Calculated properties

PBE0-D3(BJ)//ωB97X-D3(BJ) run on gas-phase dissociative ionization e⁻ + SrMe → Sr⁺ + CH3 + 2 e⁻ (remark: not checked against measurements) finished: thermodynamic threshold (T = 0 K) = 7.15 eV
ωB97M-V/C-PCM//B3LYP-D4 run on F⁻-induced Ge–O bond scission in the GeO2 model cluster GeCl(OH)2-OGeH3 in water, 3 additional explicit H₂O, etchant at 1 mol L⁻¹, associative reaction path (remark: this method missed its lab check) finished: Gibbs free energy of the third intermediate (adduct) relative to the separated reactants at 25 °C = -0.5 kJ/mol, ΔG‡ of TS4 (Ge–O bond scission) measured from the separated reactants at 25 °C = 12.6 kJ/mol, ΔG_PC relative to isolated reactants (T = 25 °C) = -20.3 kJ/mol
RPBE//rev-vdW-DF2 run on acac* + NH3* → Hacac* + NH2* on Ni(111), Hacac: acetylacetone (enol), acac: acetylacetonate finished: transition-state energy relative to the separately adsorbed reactants = 1.08 eV
PBEsol on r2SCAN geometries run on added Al atom in a-SiCN:H (H content 39 at.%), averaged over the lowest-energy site in each cell (remark: not checked against measurements; the glass is a bond-switching model; inside a band) finished: (+3/+1) thermodynamic transition level above the valence band edge = -0.27 eV
rev-vdW-DF2//r2SCAN+rVV10 run on amorphous SiO2 with 4.1 OH/nm², reaction O-H* + RuO4 → O-RuO3(OH)* at a full inhibitor layer of benzotriazole (bound by benzotriazole + OH* → C6H4N3* + H2O; 2.1 per nm²), less one molecule per cell,, simulation cell cross-section 1.45 nm² (remark: not checked against measurements; one patch of a glass that a learned potential made; the reference layer relaxed to a lower form; the slab has a lower form) finished: transition-state level, with the zero of energy at the separated reactants = 0.86 eV, activation energy E_a referenced to the adsorbed state = 1.25 eV, transition-state destabilization by the inhibitor (positive if raised), inhibited minus uninhibited surface at their respective best sites = 0.15 eV, energy of the adsorbed products relative to the separated reactants = 0.68 eV
r2SCAN run on InGaZnO4 [P2/m, #10], (H_i–N_O) defect complex, Ga and Zn ordered in rows, charge 0, Cs symmetry, local vibrational mode: the highest of 3, mainly a stretch of N-H finished: proportion of the vibrational mode's kinetic energy localised on the hydrogen of the defect = 0.94, proportion of the vibrational mode's kinetic energy localised on the nitrogen of the defect = 0.06
PBE0-D3(BJ)/SMD//B3LYP-D4 run on the aqueous cleavage of the Si-C bond of SiF3-CH3 (a cluster model of a low-k organosilicate) by NH2O⁻, 3 further explicit waters, etchant at 1 mol/L, associative path (remark: this method missed its lab check; the change with temperature is unreliable) finished: log₁₀(k_TST/s⁻¹) per bond (80 °C, [etchant] = 1 M) = -6.9
r2SCAN+rVV10 run on Al_S point defect in suspended monolayer 2H-WS2 (remark: such values missed their lab check) finished: (-1/-2) thermodynamic transition level above the valence band edge = 2.47 eV, (-1/-2) thermodynamic transition level below the conduction band edge = -0.50 eV, Fermi-level position of the -1/-2 charge-state transition, with the vacuum level as zero = -3.48 eV
transition-state theory on rev-vdW-DF2//r2SCAN+rVV10 run on amorphous Al2O3 with 7.2 OH/nm², reaction [C2H5S]* + MoCl5 → Cl* + [C2H5S]MoCl4 at a full inhibitor layer of ethanethiol (bound by EtSH + OH* → C2H5S* + H2O; 4.5 per nm²), less one molecule per cell,, A = 1.11 nm², P = 10 Pa (remark: not checked against measurements; from a constrained structure, not a true saddle; one patch of a glass that a learned potential made; the slab has a lower form; with estimated vibrations) finished: log10(r_net / s⁻¹) per site at 250 °C, competing reactions neglected = 2.7, log10(r_net / s⁻¹) per site at 400 °C, competing reactions neglected = 1.8, log10(r_net / s⁻¹) per site at 550 °C, competing reactions neglected = 1.2
r2SCAN run on Si3Ge (P-4m2) with Te on 6.25% of the Ge sites (7.5×10²⁰ cm⁻³), ordered alloy, periodic array of neutral dopants, at the undoped r2SCAN lattice, no spin-orbit coupling (remark: the same calculation in HSE06 missed its lab check) finished: calculated change in E_g on adding as many electrons to the undoped host in jellium = -0.006 eV
PBEsol run on nitrogen at a Σ5 coincidence-site-lattice symmetric tilt boundary in fcc Cu, (310) plane and [001] tilt axis, GB solute coverage = 1.24 atoms nm⁻² (remark: the same calculation in r2SCAN missed its lab check) finished: segregation energy at the most stable site, relative to the most stable site in bulk Cu (negative = bound) = -0.88 eV
ωB97M-V//ωB97X-D3(BJ) run on the gas-phase dissociative electron attachment e⁻ + GeCl(NH2) → GeCl + NH2⁻ (remark: not checked against measurements) finished: thermodynamic threshold (T = 0 K) = 3.08 eV
TASK run on LuRh3B2 [P6/mmm, #191] (remark: not checked against measurements) finished: ρ₀λ product along a (constant mean free path approximation) = 31.5 ×10⁻¹⁶ Ω m², c-axis ρ₀λ figure of merit in the constant-mean-free-path approximation = 5.72 ×10⁻¹⁶ Ω m², (ρ₀λ)_avg, average over transport directions, constant mean free path = 12.6 ×10⁻¹⁶ Ω m²
r2SCAN run on HfO2 in the polar orthorhombic Pca2_1 structure with La replacing 6.25% of the cations and O vacancies on 1.56% (compensating) and 1.56% (uncompensated) of the O sites, fully relaxed, single Hf30La2O62 SQS (remark: not checked against measurements) finished: calculated electronic band gap (counting any defect levels) = 0.71 eV
LAK + Boltzmann transport with a constant mean free path run on Mo2Ni6P3 [Pmmn, #59], structure optimized with r2SCAN, axes chosen so that b > c > a (remark: not checked against measurements) finished: relative resistivity change in a transverse magnetic field (orbital effect, averaged over three axes, B times mean free path of 100 T nm) = 2.7 %, relative resistivity change in a transverse magnetic field (orbital effect, averaged over three axes, B times mean free path of 1000 T nm) = 59 %, orbital magnetoresistance with field parallel to current (average of three axes, B times mean free path = 100 T nm) = 1.2 %, orbital magnetoresistance with field parallel to current (average of three axes, B times mean free path = 1000 T nm) = 21 %
r2SCAN-D4//ωB97X-D3(BJ) run on gas-phase dissociation GaCp → Ga + Cp (remark: not checked against measurements) finished: ΔE_diss(0 K) = 3.58 eV